Simulation summary

At the r2SCAN with hybrid band edges level, gallium nitride covered by a-Lu<sub>0.9</sub>Zr<sub>0.1</sub>O<sub>1.55</sub> (remark: a learned potential made the glass) shows a valence band discontinuity (barrier for holes from the semiconductor into the insulator) of 1.212 eV.

At the r2SCAN with HSE06 band edges level, crystalline Al3Tc on amorphous ZrO2 with 2 O/nm² between them (remark: a learned potential made the glass; doubtful) shows a p-type Schottky barrier of 4.092 eV.

According to r2SCAN with HSE06 band edges, a Lu<sub>3</sub>Pt/a-Al<sub>2</sub>O<sub>3</sub> gate stack (remark: a learned potential made the glass; doubtful) has a p-type Schottky barrier of 5.019 eV.

According to r2SCAN with HSE06 band edges, a Ca<sub>3</sub>Y/a-ZrO<sub>2</sub> gate stack (remark: a learned potential made the glass; doubtful) has a p-type Schottky barrier of 4.34 eV.

At the r2SCAN with HSE06 band edges level, a crystalline Mo<sub>3</sub>NbC<sub>4</sub>/a-HfO<sub>2</sub> gate stack, interfacial oxygen 2 nm⁻² (remark: a learned potential made the glass; doubtful) shows a p-type Schottky barrier of 3.815 eV.

At the r2SCAN with HSE06 band edges level, a largely disordered La<sub>3</sub>Cu/a-ZrO<sub>2</sub> gate stack, interfacial oxygen 2 nm⁻² (remark: a learned potential made the glass; doubtful) shows a p-type Schottky barrier of 4.397 eV.

At the r2SCAN with hybrid band edges level, 4H-SiC covered by a-P<sub>0.7</sub>Hf<sub>0.3</sub>O<sub>2.35</sub> (remark: a learned potential made the glass) shows a valence band discontinuity (barrier for holes from the semiconductor into the insulator) of 2.11 eV.

At the r2SCAN with hybrid band edges level, amorphous Zr0.7Sc0.3O1.85 on 4H-SiC (remark: a learned potential made the glass) shows a valence band discontinuity (barrier for holes from the semiconductor into the insulator) of 2.212 eV.